{"formula": "Si(100)-(2×1):H, one H per surface dimer atom", "case": "reaction Si-H* + SiH2I2 → Si-SiH2I* + HI (ligand exchange on a hydrogen-ended surface), lateral cell area of 1.18 nm²", "xc": "r2SCAN+rVV10", "bond distance of the new Si-Si bond in the product state [Å]": 2.34}